DFT results

compound, case, functional, remark, "E_form (ref. CH₄(g), H₂O(g), H₂(g)) [eV]"
CH₃C(O)CHC(CH₂)O on Si-precovered Ru(0001) (15.7 Si/nm²), surface cell area 1.59 nm², RPBE//rev-vdW-DF2, the same calculation in rev-vdW-DF2 missed its lab check on clean surfaces; the search may have missed a lower arrangement of the layer, 5.70